Relaxed structures from a DFT study of these cases:
- interstitial N in Al5Mo (R-3c)
- interstitial N next to a vacancy of Al in Al5Mo (R-3c)
- interstitial N next to a vacancy of Mo in Al5Mo (R-3c)

They can include metastable forms and reference structures, such as a clean host or a free molecule. Learned potentials proposed many of the starting structures, and made any amorphous part.

A periodic cell (Al159Mo32N), relaxed in r2SCAN:
192
Lattice="-9.8072 5.6622 8.7385 9.8072 5.6622 8.7385 0 11.3244 -8.7385" pbc="T T T"
Al 1.582 11.279 -6.526
Al -0.8 12.71 -6.536
Al 0.002 8.501 -4.424
Al -2.475 12.641 -4.366
Al 2.425 12.721 -4.423
Mo -0.039 14.116 -4.359
Mo 4.894 14.155 -4.368
Al -0.059 11.284 -4.231
N -3.467 11.315 -3.313
Al 0.841 4.29 -2.177
Al -1.607 5.641 -2.182
Al 0.761 7.092 -2.183
Al 3.282 8.542 -2.177
Al -1.568 8.644 -2.18
Al -3.94 9.872 -2.179
Al 0.844 9.889 -2.175
Al 3.226 11.322 -2.182
Al 0.842 12.746 -2.181
Al 5.739 12.782 -2.187
Al -6.46 14.074 -2.17
Al 3.276 14.102 -2.187
Al -4.124 15.529 -2.172
Al 0.743 15.537 -2.175
Al -3.963 12.697 -2.128
Al -1.602 13.988 -2.132
Al -0.12 11.349 -0.166
Al -0.006 2.826 -0.055
Al -2.436 7.107 -0.074
Al 2.446 7.079 -0.059
Al -4.901 11.349 -0.057
Al 4.904 11.321 -0.063
Al -7.357 15.572 -0.061
Al -2.447 15.565 -0.054
Al 2.45 15.571 -0.064
Al 7.352 15.565 -0.087
Mo 2.448 4.241 0.007
Mo -2.451 4.25 -0.004
Mo 0.01 8.489 0.02
Mo 4.902 8.49 0.001
Al -2.432 9.99 0.019
Mo 2.473 12.754 0.008
Al -0.005 5.661 0.066
Al 2.427 9.925 0.062
Mo -2.481 12.811 0.116
Al -0.001 14.134 0.074
Al -4.906 14.163 0.082
Al 4.89 14.157 0.052
Al 1.578 11.374 2.148
Al 6.502 16.945 2.134
Al -3.274 2.859 2.201
Al 1.586 2.861 2.195
Al -0.854 4.188 2.191
Al 4.047 4.197 2.19
Al -3.214 5.657 2.189
Al 1.674 5.661 2.188
Al -5.73 7.128 2.184
Al -0.841 7.115 2.19
Al 4.057 7.12 2.184
Al -3.273 8.467 2.16
Al 1.61 8.454 2.187
Al 6.51 8.451 2.187
Al -5.668 9.916 2.183
Al -0.775 9.92 2.178
Al 4.129 9.913 2.177
Al -8.2 11.371 2.192
Al -3.3 11.37 2.207
Al 6.518 11.357 2.181
Al -5.738 12.7 2.184
Al -0.84 12.708 2.202
Al 4.055 12.69 2.176
Al 8.964 12.714 2.19
Al 6.581 14.132 2.15
Al -8.129 14.153 2.191
Al -3.231 14.171 2.216
Al 1.692 14.168 2.189
Al -5.759 15.613 2.189
Al -0.843 15.605 2.184
Al 4.091 15.614 2.181
Al 8.976 15.592 2.165
Al -3.297 16.948 2.189
Al 1.62 16.948 2.187
Al -5.687 18.397 2.195
Al -0.018 5.644 4.311
Al -4.892 5.66 4.313
Al 4.895 5.661 4.303
Al -7.35 9.907 4.311
Al -2.449 9.905 4.307
Al 2.45 9.924 4.295
Al 7.362 9.913 4.308
Al 4.908 14.127 4.287
Al -4.915 14.154 4.312
Al 0.007 14.164 4.31
Mo 7.375 15.471 4.262
Al -2.454 18.403 4.305
Al 2.429 18.431 4.317
Al 2.432 4.235 4.437
Mo -7.353 7.079 4.371
Mo -2.451 7.08 4.368
Mo 2.446 7.074 4.368
Mo 7.356 7.077 4.369
Al -4.897 8.492 4.43
Al -0.001 8.492 4.433
Al 4.901 8.497 4.428
Mo -9.8 11.312 4.371
Mo -4.907 11.321 4.379
Mo 0.005 11.327 4.369
Mo 4.909 11.323 4.365
Al -7.356 12.739 4.439
Al -2.453 12.744 4.447
Al 2.461 12.743 4.433
Al 7.381 12.739 4.428
Mo -7.34 15.559 4.367
Mo -2.448 15.581 4.38
Mo 2.468 15.584 4.376
Al -4.907 16.985 4.434
Al 0.003 16.99 4.437
Al 4.771 17.048 4.371
Al -2.461 4.194 4.46
Al 5.661 4.247 6.543
Al 3.281 5.701 6.546
Al 0.829 7.017 6.548
Al 5.744 7.037 6.544
Al 3.216 8.495 6.548
Al 5.752 9.961 6.547
Al 5.702 12.757 6.543
Al -1.607 19.773 6.548
Al -6.503 5.691 6.556
Al -1.622 5.671 6.556
Al -8.961 7.034 6.559
Al -4.061 7.022 6.555
Al -6.585 8.487 6.559
Al -1.685 8.481 6.556
Al 8.127 8.502 6.551
Al -4.06 9.946 6.558
Al 0.848 9.953 6.55
Al -6.518 11.279 6.56
Al -1.605 11.276 6.556
Al 3.307 11.292 6.553
Al -4.142 12.736 6.561
Al 0.78 12.744 6.554
Al -1.603 14.199 6.558
Al 3.334 14.231 6.554
Al -4.064 15.524 6.555
Al 0.859 15.53 6.559
Al -1.682 16.986 6.555
Al 3.204 17.003 6.599
Al 0.848 18.456 6.562
Al 0.778 21.231 6.56
Mo -4.909 5.676 8.748
Mo 0.003 5.666 8.745
Mo 4.892 5.67 8.712
Mo 9.802 5.663 8.74
Al -4.907 8.487 8.68
Al 0.001 8.493 8.674
Al 4.912 8.505 8.666
Mo -2.451 9.908 8.74
Mo 2.454 9.913 8.734
Al -2.452 12.739 8.678
Al 2.463 12.75 8.672
Mo 0.004 14.154 8.738
Mo 4.904 14.154 8.734
Al -0.001 16.989 8.68
Mo -2.457 18.392 8.727
Al -7.362 7.067 8.811
Al -2.451 7.07 8.801
Al 2.445 7.079 8.793
Al 7.353 7.088 8.798
Al -4.907 11.318 8.804
Al 0.007 11.326 8.8
Al 4.921 11.336 8.799
Al -2.451 15.568 8.801
Al 2.452 15.576 8.809
Mo 2.414 18.424 8.767
Al -0.001 19.813 8.8
Al -0.763 7.079 10.925
Al 4.13 7.102 10.899
Al -3.301 8.534 10.922
Al 1.615 8.545 10.921
Al -0.844 9.866 10.922
Al 4.069 9.884 10.915
Al -3.221 11.324 10.923
Al 1.691 11.33 10.921
Al -0.841 12.784 10.924
Al 1.615 14.114 10.926
Al -0.763 15.571 10.923
Al 0.005 11.324 13.046
Mo -0.003 8.499 13.109
Mo 4.876 8.534 13.083
Al -2.455 9.91 13.167
Al 2.456 9.911 13.18
Al 0.005 14.154 13.172
Al -1.606 11.371 15.288

A periodic cell (Al159Mo32N), relaxed in r2SCAN:
192
Lattice="-9.8072 5.6622 8.7385 9.8072 5.6622 8.7385 0 11.3244 -8.7385" pbc="T T T"
Mo -0.004 11.324 -8.716
Al -0.851 9.952 -6.534
Al 1.563 11.268 -6.486
Al -0.777 12.727 -6.511
Al -0.006 8.527 -4.426
Al -2.476 12.678 -4.403
Al 2.414 12.709 -4.422
Al -0.213 11.315 -4.037
Al 0.835 4.28 -2.181
Al -1.622 5.642 -2.182
Al 0.737 7.056 -2.181
Al -1.594 8.7 -2.198
Al 0.956 9.744 -2.185
Al -3.972 9.925 -2.204
N 0.032 11.324 -2.185
Al 3.236 11.324 -2.185
Al -3.972 12.723 -2.165
Al 0.956 12.905 -2.184
Al -1.594 13.949 -2.171
Al -6.491 14.093 -2.175
Al 3.336 14.13 -2.181
Al -4.121 15.545 -2.173
Al -0.213 11.334 -0.332
Al -0.007 2.824 -0.055
Al -2.448 7.105 -0.086
Al 2.443 7.08 -0.069
Al -4.902 11.341 -0.064
Al 4.912 11.331 -0.061
Al -7.356 15.572 -0.055
Al -2.452 15.561 -0.071
Al 2.448 15.576 -0.071
Al 7.358 15.567 -0.071
Mo 2.45 4.238 0.004
Mo -0.009 8.443 0.024
Al -2.476 9.971 0.034
Mo 2.514 12.786 0.026
Al -0.011 5.654 0.064
Al 2.414 9.94 0.053
Mo -2.533 12.813 0.109
Al -0.006 14.122 0.057
Al -4.914 14.161 0.067
Al 4.908 14.162 0.062
Al -0.777 9.922 2.142
Al 1.563 11.381 2.116
Al -3.281 2.862 2.206
Al 1.605 2.87 2.191
Al -0.852 4.209 2.184
Al 4.055 4.2 2.189
Al -3.222 5.662 2.185
Al 1.673 5.662 2.185
Al -5.74 7.123 2.186
Al -0.852 7.116 2.186
Al 4.055 7.125 2.18
Al -3.281 8.462 2.163
Al 1.605 8.454 2.178
Al 6.509 8.452 2.188
Al -5.675 9.911 2.185
Al 4.12 9.919 2.167
Al -8.198 11.367 2.187
Al -3.309 11.371 2.208
Al 6.516 11.359 2.186
Al -5.738 12.708 2.187
Al -0.851 12.697 2.165
Al 4.061 12.697 2.186
Al 8.96 12.712 2.197
Al -8.126 14.145 2.189
Al 6.57 14.131 2.163
Al -3.237 14.18 2.206
Al 1.681 14.166 2.18
Al -5.747 15.614 2.184
Al -0.847 15.599 2.173
Al 4.069 15.603 2.183
Al 1.609 16.944 2.182
Al 6.498 16.94 2.161
Al -3.291 16.952 2.183
Al -5.687 18.392 2.202
Al 4.132 18.4 2.184
Mo -0.009 2.882 4.345
Al -4.897 5.652 4.31
Al -0.011 5.67 4.305
Al 4.9 5.667 4.303
Al -7.356 9.905 4.31
Al -2.449 9.904 4.299
Al 2.444 9.928 4.283
Al 7.356 9.915 4.309
Mo -0.004 11.325 4.346
Al -4.899 14.149 4.307
Al -0.003 14.157 4.295
Al 4.893 14.151 4.302
Mo -7.293 15.525 4.344
Mo 7.274 15.498 4.26
Al -2.45 18.404 4.306
Al 2.456 18.398 4.309
Mo 4.906 2.833 4.369
Al 2.443 4.245 4.438
Mo -2.461 7.084 4.367
Mo 2.45 7.087 4.365
Al -4.904 8.49 4.432
Al -0.007 8.501 4.424
Al 4.898 8.5 4.428
Mo -4.908 11.313 4.38
Mo 4.897 11.311 4.364
Mo 9.806 11.321 4.369
Al -7.36 12.735 4.44
Al -2.449 12.744 4.44
Al 2.451 12.739 4.424
Al 7.355 12.75 4.44
Mo -2.443 15.58 4.375
Mo 2.438 15.575 4.366
Al -4.896 16.98 4.43
Al 0.002 16.988 4.43
Al 4.905 16.97 4.433
Mo 4.898 19.812 4.375
Al -2.448 4.22 4.456
Al 5.683 4.261 6.547
Al 3.29 5.713 6.548
Al 3.218 8.504 6.547
Al 0.844 9.955 6.543
Al -1.606 11.277 6.55
Al 0.774 12.744 6.544
Al 5.686 12.766 6.542
Al 3.317 14.218 6.544
Al 0.737 4.269 6.55
Al -6.507 5.696 6.557
Al -1.622 5.682 6.551
Al 8.201 5.71 6.558
Al -8.963 7.031 6.565
Al -4.064 7.025 6.554
Al 0.835 7.044 6.55
Al 5.747 7.044 6.551
Al -6.589 8.482 6.56
Al -1.687 8.484 6.555
Al 8.12 8.503 6.553
Al -4.06 9.942 6.557
Al 5.743 9.961 6.553
Al -6.517 11.273 6.56
Al 3.3 11.291 6.551
Al -4.124 12.726 6.561
Al -6.471 14.181 6.55
Al -1.603 14.2 6.556
Al -4.057 15.528 6.553
Al 0.848 15.529 6.554
Al -1.677 16.987 6.554
Al 3.242 16.987 6.554
Al -4.057 18.445 6.555
Al 0.848 18.444 6.554
Al -1.603 19.773 6.552
Al 0.774 21.229 6.564
Mo -4.91 5.675 8.744
Mo -0.001 5.665 8.739
Mo 4.899 5.673 8.728
Al -4.909 8.487 8.68
Al -0.001 8.497 8.676
Al 4.903 8.497 8.676
Mo -2.449 9.911 8.737
Mo 2.448 9.914 8.735
Mo 7.346 9.903 8.741
Al -2.449 12.739 8.68
Al 2.456 12.749 8.67
Mo 0.001 14.15 8.737
Mo -4.901 14.153 8.739
Mo 4.898 14.162 8.733
Al 0.002 16.985 8.678
Mo -2.443 18.393 8.733
Mo 2.438 18.398 8.742
Al -7.363 7.059 8.825
Al -2.451 7.072 8.798
Al 2.451 7.081 8.798
Al 7.358 7.083 8.809
Al -4.907 11.32 8.805
Al 0.005 11.327 8.798
Al 4.91 11.334 8.798
Al -2.45 15.569 8.802
Al 2.456 15.575 8.799
Al -0.003 19.816 8.813
Al -0.766 7.078 10.923
Al -3.298 8.534 10.92
Al 1.611 8.537 10.923
Al -0.842 9.866 10.922
Al 4.068 9.864 10.922
Al -3.22 11.324 10.923
Al 1.689 11.324 10.923
Al -0.842 12.783 10.925
Al 1.611 14.112 10.923
Al -0.766 15.571 10.923
Al 0.005 11.322 13.049
Mo 0.001 8.499 13.11
Mo -2.449 12.738 13.109
Mo 2.448 12.735 13.111
Al -2.449 9.909 13.166
Al 2.456 9.9 13.176
Al -0.001 14.152 13.171

A periodic cell (Al160Mo31N), relaxed in r2SCAN:
192
Lattice="-9.8072 5.6622 8.7385 9.8072 5.6622 8.7385 0 11.3244 -8.7385" pbc="T T T"
Al -0.779 9.937 -6.532
Al 1.602 11.173 -6.457
Al -0.02 8.478 -4.439
Al -2.454 12.737 -4.433
Al 2.49 12.83 -4.383
Mo 0.025 14.139 -4.38
Al -0.089 11.317 -4.279
Al 0.848 4.31 -2.191
Al -1.596 5.632 -2.182
Al 0.803 7.131 -2.21
Al -1.611 8.542 -2.174
Al 3.284 8.598 -2.245
Al 0.89 9.857 -2.228
Al -1.72 11.314 -2.162
Al 0.897 12.72 -2.209
Al -4.067 12.79 -2.179
Al 5.761 12.829 -2.168
Al -6.518 14.121 -2.176
Al -1.581 14.087 -2.191
Al 3.315 14.116 -2.166
Al 0.782 15.549 -2.188
Al -4.129 15.563 -2.188
Al 3.194 11.319 -2.126
Al 0.016 2.84 -0.074
Al -2.448 7.076 -0.056
Al 2.465 7.096 -0.073
Al -4.913 11.332 -0.062
Al 0.006 11.314 -0.065
Al -2.446 15.562 -0.078
Al 2.45 15.574 -0.053
Al 7.376 15.568 -0.057
Mo -2.441 4.247 0.003
Mo -0.007 8.495 0.009
Mo 4.9 8.497 0
Al 2.444 9.9 0.023
Al 4.901 11.34 -0.043
Mo -2.443 12.73 -0.003
Mo 7.351 12.738 0.001
Mo 2.454 12.759 0.039
Al -7.358 15.556 0.019
Al 0.019 5.682 0.056
Al -2.457 9.908 0.075
Al 0.012 14.138 0.053
Al -4.907 14.157 0.053
Al 4.911 14.164 0.08
Al -0.738 1.412 2.166
Al -3.285 2.87 2.181
Al 1.634 2.885 2.16
Al -0.822 4.202 2.182
Al -3.211 5.657 2.189
Al 1.697 5.666 2.176
Al -5.748 7.122 2.186
Al -0.839 7.121 2.187
Al 4.061 7.124 2.181
Al -3.298 8.448 2.188
Al 1.613 8.456 2.181
Al 6.509 8.454 2.183
Al -5.676 9.922 2.177
Al -0.772 9.913 2.186
Al 4.123 9.914 2.181
Al -3.31 11.38 2.183
Al 1.611 11.359 2.187
Al 6.506 11.362 2.186
Al -0.839 12.692 2.177
Al 4.061 12.702 2.198
Al -5.783 12.755 2.199
Al -8.106 14.128 2.19
Al -3.207 14.156 2.159
Al 1.675 14.158 2.196
Al 6.603 14.157 2.19
Al -5.822 15.612 2.218
Al -0.854 15.61 2.177
Al 4.06 15.616 2.192
Al 1.599 16.943 2.189
Al 6.533 16.937 2.182
Al -3.307 16.951 2.157
Al -5.713 18.378 2.184
Al 4.141 18.399 2.186
N -6.584 17.012 3.34
Al -4.903 5.656 4.31
Al 0.009 5.656 4.304
Al 4.908 5.678 4.304
Al -7.352 9.901 4.304
Al -2.455 9.907 4.304
Al 2.451 9.91 4.309
Al 7.357 9.912 4.31
Al -4.866 14.086 4.303
Al -0.019 14.159 4.305
Al 4.903 14.156 4.309
Al -2.474 18.417 4.301
Al 2.45 18.401 4.308
Mo -4.898 2.827 4.363
Mo 4.941 2.895 4.382
Al -2.439 4.238 4.433
Al 2.471 4.267 4.424
Mo -7.354 7.076 4.373
Mo -2.447 7.073 4.368
Mo 2.455 7.082 4.373
Mo 7.358 7.082 4.37
Al -4.908 8.488 4.432
Al 0.002 8.493 4.43
Al 4.904 8.5 4.428
Mo -4.897 11.304 4.368
Mo -0.007 11.328 4.374
Mo 4.905 11.327 4.377
Mo 9.801 11.318 4.365
Al -7.341 12.702 4.431
Al -2.455 12.738 4.421
Al 2.443 12.74 4.433
Al 7.356 12.737 4.43
Mo -2.51 15.587 4.351
Mo 2.444 15.571 4.37
Mo 7.34 15.565 4.371
Al -0.021 16.988 4.429
Al 4.907 16.987 4.431
Al -4.946 17.069 4.464
Al -4.063 7.028 6.55
Al -1.645 14.217 6.545
Al -4.153 15.541 6.521
Al 0.833 15.531 6.547
Al -1.725 16.99 6.541
Al 3.217 16.984 6.544
Al 0.834 18.44 6.543
Al 5.693 4.271 6.565
Al -6.525 5.689 6.572
Al -1.607 5.699 6.552
Al 3.304 5.704 6.558
Al -8.96 7.033 6.56
Al 0.844 7.028 6.552
Al 5.754 7.046 6.557
Al -6.591 8.479 6.568
Al -1.684 8.492 6.551
Al 3.22 8.495 6.556
Al 8.132 8.497 6.554
Al -4.065 9.939 6.558
Al 0.84 9.955 6.555
Al 5.754 9.956 6.556
Al -6.496 11.27 6.555
Al -1.618 11.286 6.552
Al 3.295 11.282 6.558
Al -4.14 12.731 6.566
Al 0.753 12.749 6.551
Al 5.673 12.743 6.557
Al 3.288 14.195 6.552
Al 5.733 15.532 6.56
Al -1.601 19.784 6.554
Al 0.784 21.226 6.566
Mo -4.888 5.652 8.723
Mo 0.005 5.659 8.732
Mo 4.906 5.666 8.745
Mo 9.799 5.66 8.732
Al -4.914 8.482 8.673
Al 0 8.491 8.674
Al 4.907 8.494 8.679
Mo -7.351 9.944 8.714
Mo -2.447 9.912 8.735
Mo 2.451 9.909 8.739
Al -2.457 12.745 8.68
Al 2.447 12.737 8.677
Mo -0.01 14.157 8.733
Mo 4.901 14.15 8.739
Al -0.018 16.98 8.659
Mo 2.443 18.37 8.711
Al -7.36 7.055 8.837
Al -2.451 7.073 8.792
Al 2.453 7.076 8.802
Al 7.366 7.078 8.797
Al -4.904 11.327 8.807
Al -0.004 11.326 8.799
Al 4.907 11.325 8.803
Al -2.48 15.577 8.787
Al 2.446 15.565 8.79
Al 0.002 19.807 8.793
Al -0.782 7.074 10.92
Al -3.308 8.53 10.914
Al 1.609 8.533 10.922
Al -5.745 9.849 10.914
Al -0.844 9.864 10.921
Al 4.063 9.863 10.924
Al -3.223 11.32 10.924
Al 1.684 11.32 10.926
Al -0.847 12.781 10.923
Al 1.605 14.108 10.92
Al -0.786 15.563 10.917
Al 1.599 17.015 10.905
Al -0.853 18.337 10.91
Mo 0.001 8.492 13.099
Al 0.003 11.323 13.052
Al -2.442 9.915 13.168
Al 2.454 9.905 13.176
Al 0.002 14.157 13.171
Al -1.6 11.368 15.294

A periodic cell (Al160Mo31N), relaxed in r2SCAN:
192
Lattice="-9.8072 5.6622 8.7385 9.8072 5.6622 8.7385 0 11.3244 -8.7385" pbc="T T T"
Al -0.804 9.926 -6.539
Al -0.045 8.438 -4.456
Mo 0 5.667 -4.361
Al -2.452 12.736 -4.429
Al 2.503 12.859 -4.447
Mo 0.036 14.125 -4.373
Al -0.074 11.309 -4.294
N 3.152 11.187 -3.903
Al -1.607 5.623 -2.18
Al 0.772 7.098 -2.171
Al -1.627 8.536 -2.176
Al 0.819 9.835 -2.163
Al -1.724 11.317 -2.16
Al -4.069 12.777 -2.19
Al 0.828 12.75 -2.165
Al 5.759 12.806 -2.163
Al -1.598 14.095 -2.192
Al 3.313 14.134 -2.161
Al 0.773 15.561 -2.185
Al 5.695 15.582 -2.162
Al 3.214 11.27 -2.066
Al 0.007 2.825 -0.076
Al -2.459 7.075 -0.054
Al -4.917 11.339 -0.06
Al 4.922 11.321 -0.051
Al -2.447 15.568 -0.073
Al 2.449 15.571 -0.057
Mo -2.445 4.244 0.002
Al 2.456 7.059 -0.034
Mo -0.023 8.482 0.029
Al 2.435 9.874 0.044
Al -0.016 11.313 -0.041
Mo -2.456 12.743 -0.001
Mo 2.449 12.744 0.015
Mo 7.341 12.732 0.004
Al -4.895 14.137 0.032
Al -7.363 15.506 -0.038
Al 7.393 15.556 -0.047
Mo 4.909 16.991 0.011
Al 0.001 5.662 0.069
Al -2.474 9.914 0.08
Al 0 14.149 0.061
Al 4.911 14.159 0.075
Al -5.755 15.596 2.08
Al -8.209 16.905 2.097
Al -0.771 1.404 2.168
Al 1.611 2.865 2.155
Al -0.833 4.195 2.19
Al -3.217 5.658 2.185
Al 1.684 5.66 2.187
Al -5.752 7.134 2.18
Al -0.848 7.116 2.194
Al 4.064 7.115 2.2
Al 1.609 8.444 2.196
Al 6.516 8.449 2.194
Al -3.305 8.454 2.188
Al -5.694 9.944 2.178
Al -0.78 9.908 2.195
Al 4.128 9.905 2.183
Al -3.338 11.401 2.181
Al 1.606 11.356 2.185
Al 6.515 11.364 2.187
Al -8.228 11.532 2.162
Al -0.842 12.691 2.18
Al 4.059 12.693 2.188
Al 8.944 12.711 2.183
Al -5.863 12.793 2.177
Al -3.203 14.16 2.159
Al 1.677 14.151 2.188
Al 6.585 14.157 2.193
Al -0.848 15.613 2.182
Al 4.06 15.613 2.188
Al -3.307 16.94 2.174
Al 1.605 16.941 2.184
Al 6.529 16.932 2.186
Al 4.142 18.399 2.183
Al -7.464 15.346 4.138
Al -4.903 5.664 4.296
Al 0.006 5.654 4.311
Al 4.915 5.664 4.316
Al -7.366 9.909 4.284
Al -2.46 9.919 4.301
Al 2.45 9.907 4.31
Al 7.36 9.909 4.308
Al -4.862 14.118 4.294
Al -0.009 14.156 4.306
Al 4.892 14.154 4.312
Al -2.43 18.425 4.314
Al 2.453 18.398 4.296
Mo -4.893 2.831 4.354
Mo 4.935 2.883 4.374
Al -2.441 4.239 4.429
Al 2.465 4.267 4.431
Mo -2.451 7.076 4.366
Mo 2.451 7.074 4.38
Al -4.915 8.501 4.423
Al -0.002 8.491 4.434
Al 4.904 8.494 4.434
Mo -4.911 11.337 4.37
Mo -0.005 11.324 4.374
Mo 4.902 11.324 4.373
Al -7.373 12.661 4.441
Al -2.451 12.742 4.424
Al 2.445 12.738 4.433
Al 7.335 12.734 4.437
Mo -2.464 15.577 4.363
Mo 2.445 15.566 4.366
Mo 7.337 15.572 4.383
Al -0.006 16.983 4.432
Al 4.907 16.985 4.429
Al -4.829 17.085 4.418
Al -4.124 4.24 6.535
Al -6.52 5.687 6.546
Al -4.06 7.036 6.533
Al -6.584 8.478 6.549
Al -1.681 8.496 6.547
Al -4.055 9.941 6.544
Al -1.627 14.203 6.55
Al 3.224 16.979 6.539
Al 0.843 18.441 6.546
Al 3.303 19.778 6.53
Al -1.608 5.702 6.55
Al 3.305 5.701 6.561
Al 0.845 7.027 6.555
Al 5.751 7.036 6.558
Al 3.218 8.495 6.557
Al 8.127 8.493 6.553
Al -8.957 9.956 6.55
Al 0.841 9.954 6.556
Al 5.749 9.954 6.556
Al -6.496 11.252 6.568
Al -1.61 11.281 6.555
Al 3.292 11.283 6.557
Al -4.12 12.717 6.575
Al 0.76 12.747 6.551
Al 5.661 12.745 6.558
Al -6.501 14.152 6.577
Al 3.281 14.202 6.559
Al -4.098 15.513 6.556
Al 0.835 15.54 6.555
Al 5.729 15.532 6.559
Al -1.695 16.984 6.557
Al -1.573 19.776 6.595
Al 0.779 21.226 6.555
Mo -4.868 5.67 8.676
Mo 0.002 5.661 8.737
Al -4.895 8.487 8.667
Al 0 8.491 8.675
Al 4.907 8.493 8.676
Mo -7.352 9.904 8.735
Mo -2.449 9.903 8.738
Mo 2.452 9.91 8.738
Al -2.448 12.738 8.689
Al 2.447 12.75 8.678
Mo -0.01 14.162 8.731
Mo 4.898 14.155 8.74
Al -0.003 17.015 8.674
Mo 2.481 18.369 8.658
Al -7.342 7.062 8.762
Al -2.447 7.075 8.791
Al 2.455 7.077 8.8
Al 7.358 7.069 8.794
Al -4.896 11.313 8.816
Al -0.002 11.328 8.8
Al 4.901 11.327 8.801
Mo -4.892 14.123 8.773
Al -2.461 15.568 8.804
Al 2.435 15.595 8.808
Al 0.116 19.796 8.901
Al -5.661 7.065 10.875
Al -0.768 7.076 10.919
Al -3.288 8.537 10.919
Al 1.61 8.538 10.919
Al 6.519 8.531 10.917
Al -5.744 9.86 10.926
Al -0.838 9.868 10.923
Al 4.061 9.866 10.918
Al -3.217 11.321 10.932
Al 1.685 11.333 10.918
Al -0.838 12.795 10.926
Al 1.607 14.135 10.913
Al -0.756 15.594 10.917
Al 0.003 11.325 13.045
Mo 0.004 8.493 13.108
Mo -2.446 12.741 13.112
Mo 2.451 12.743 13.098
Al -2.439 9.907 13.182
Al 2.452 9.91 13.16
Al 0.001 14.163 13.164
Al -1.603 11.366 15.296
Al 0.842 12.697 15.279
Mo 0.004 11.323 17.46
